| Formula | Method | Remark | per-path rate constant for interlayer hopping down the step at 25 °C [s⁻¹] | per-path rate constant for interlayer hopping down the step at 100 °C [s⁻¹] | per-path rate constant for interlayer hopping down the step at 250 °C [s⁻¹] | per-path rate constant for interlayer hopping down the step at 400 °C [s⁻¹] |
|---|---|---|---|---|---|---|
| isolated Ru atom adsorbed at the B-type ledge of Ir(111) (triangular microfacet geometry) | transition-state theory on r2SCAN+rVV10 | this method missed its lab check on barriers; functionals disagree on its spin | 230000 | 5.5e+06 | 2.1e+08 | 1.5e+09 |